DFT results

Crystal & Method & Remark & Activation barrier relative to the adsorbed reactant [eV] \\
\hline
the reaction CH3CH(CH3)O* → CH3C(CH3)O* + H* on Si/Ti-terminated Ti5Si3(0001) & optB88-vdW//rev-vdW-DF2 & the same calculation in rev-vdW-DF2 missed its lab check; the program warned about an electronic state; the barrier may be too low, as DFT didn't follow the whole path & 1.12 \\